First-principles data

| crystal | symmetry | functional | remark | formation enthalpy [eV per atom] |
|---|---|---|---|---|
| Ag1 Bi1 O1 Te1 | P4/nmm, #129 | MS-B86bl | - | -0.49 |
| La1 Pd3 Si1 | P4mm, #99 | HSE06 | doubtful: it includes the strain energy of another functional's geometry | -1.04 |
| Hf2C | P-3m1 | RPA@r2SCAN | - | -0.68 |
| In1 Na1 Te2 | P3̄m1, #164 | RPA@r2SCAN | - | -0.70 |
| Pb2ZrTiO6 | Cm | MACE-MPA-0 (machine-learned potential) | - | -2.52 |
| Hf2 N4 Zr1 | C2/m, #12 | SevenNet-l3i5 (machine-learned potential) | - | -1.67 |
| Nb4CN3 | Amm2 | r2SCAN | - | -1.09 |
| B2 V1 W2 | P4/mbm, #127 | HSE06 | - | -0.60 |